freestanding (110)-oriented monoclinic Hf0.5Zr0.5O2 (P21/c) thin film with a thickness of 8 cation layers, Hf planes alternating with Zr planes, NH3 coverage: 3 per 38 Å² cell on each face
functional: r²SCAN+rVV10
remark: not checked against measurements; some molecules are loosely bound and turn easily; sensitive to the arrangement of H
⟨q_Bader⟩ of cations in cation layer 7 (numbered from the higher-E_vac side): 2.65 e
⟨q_Bader⟩ of cations in cation layer 8 (numbered from the higher-E_vac side): 2.62 e